Calculated properties

Formula	Symmetry	Method	Remark	Direction-averaged hole mass m_h (harmonic mean) [m0]
monoclinic ScLaSi2O7	C2	DFT (PBE)	doubtful	2.098